DFT results

Crystal, Space group, Case, Method, Remark, Result
ZrRuFeSn, F-43m, "neutral Fe-on-Sn antisite, 32-atom cell", LDA, "doubtful: the moment doesn't fit the electron count, so bands are partly filled on this k-mesh", net spin magnetization integrated over the cell 4.228 μ_B; largest local spin magnetic moment μ_spin 2.948 μ_B
orthorhombic Y3Al2N5, #71, -, r²SCAN, -, formation energy from the elements -1.4 eV atom⁻¹
gamma-LiFeO2, I41/amd, "(001) surface, 8.1 Å film", r²SCAN, -, computed band-gap energy 0.0 eV
cubic Ti2CoCu, #225, "(110) surface, 4.2 Å film", vdW-DF3-opt2, -, electronic density of states near the Fermi level (within about 0.2 eV) 1.323 states/eV per atom
orthorhombic Fr2Ni3Te4, #69, "(110) surface, 5.7 Å film", r²SCAN, -, E_vac − E_F 2.8 eV
monoclinic Pb3SnSSe3, #8, "(010) surface, 4.2 Å film", HSE06, -, mean nearest-neighbour distance 2.737 Å; geometric slab thickness excluding atomic radii 2.325 Å; closest atom–atom distance 2.664 Å
tetragonal Co2PtPd, #129, "(100) surface, 6.6 Å film", HSE06, -, electronic density of states near the Fermi level (within about 0.2 eV) 0.291 states/eV per atom; spin polarization near the Fermi level -16.61 %; largest local spin magnetic moment μ_spin 2.497 μ_B
cubic IrGe2, #225, -, LAK, -, electronic density of states near the Fermi level (within about 0.4 eV) 0.404 states/eV per atom
tetragonal Ba2YFe3O8, #123, "F on the O site (F_O) (site 3 of 3), 6.25% F", r²SCAN, not the ground state, a-axis lattice constant 3.916 Å; c lattice constant 12.10 Å; ⟨d⟩ from the doped site to its 2 NNs 2.152 Å; ΔV/V (per-atom volumes) 1.737 %
monoclinic ordered GaSe0.75S0.25, #12, -, r2SCAN+D3(BJ), -, directionally averaged hole effective mass (harmonic mean) 0.365 m0
tetragonal Ca2Ir2In, #127, -, r2SCAN+SOC, doubtful: it includes the strain energy of another functional's geometry, formation energy from the elements -0.4 eV atom⁻¹
cubic Rb2AgRhCl6, #225, "(110) surface, 14.0 Å film", r²SCAN, -, ionization potential 6.2 eV
Al2B3As3Sb2, Imm2, -, HSE06, doubtful: it includes the strain energy of another functional's geometry, formation energy from the elements 0.1 eV atom⁻¹
monoclinic NbW3Mo6, #11, "(010) surface, 6.7 Å film", HSE06, -, electronic density of states near the Fermi level (within about 0.2 eV) 0.690 states/eV per atom
Cs2MgFeC6N6, Fm-3m, "Al substituting for C, 1 in 12", GW (G0W0@r2SCAN), -, computed max. energy gap near E_F 2.592 eV; computed occupied-unoccupied gap 1.871 eV
cubic CaMgAgGa, #216, "Li on the Ag site (Li_Ag), 1 in 8", r2SCAN+SOC, doubtful: it includes the strain energy of another functional's geometry, ΔE_sub 0.0 eV
tetragonal Ru2Ir9Co, #123, "Ga on the Co site (Ga_Co), 1 in 4", vdW-DF2, doubtful: it includes the strain energy of another functional's geometry, ΔE_sub -0.2 eV
tetragonal BaIn2Sb, #99, "Sn on the In site (Sn_In), 1 in 16", HSE06, -, ΔE_sub 0.4 eV
tetragonal Zr4IrGa, #97, "(100) surface, 13.2 Å film", PBEsol, -, surface formation energy 2.1 J/m^2
tetragonal MgZnGaAl2, #107, -, PBEsol, -, electronic density of states near the Fermi level (within about 0.4 eV) 0.236 states/eV per atom
rhombohedral InAl3As2Sb2, #160, "neutral vacancy on the Sb sublattice (V_Sb) (site 2 of 2), 32-atom cell", r²SCAN, "doubtful: a missing or small moment may come from starting with too little spin, or none", computed occupied-unoccupied gap 0.000 eV
monoclinic LaMoO4, #15, "(010) surface, 5.7 Å film", r²SCAN, -, largest local spin magnetic moment μ_spin 0.485 μ_B
cubic ordered Zr3In0.5Al0.5, #200, "neutral vacancy on the In sublattice (V_In), 32-atom cell, from the pure elements", r²SCAN, -, defect formation enthalpy ΔH_f 3.8 eV
lithium niobite (LiNbO2), -, "Na on the Li site (Na_Li), 12.5% Na", r²SCAN, -, a-axis lattice constant 2.912 Å; c lattice constant 10.57 Å; ⟨d⟩ from the doped site to its 6 NNs 2.202 Å; ΔV/V (per-atom volumes) 2.117 %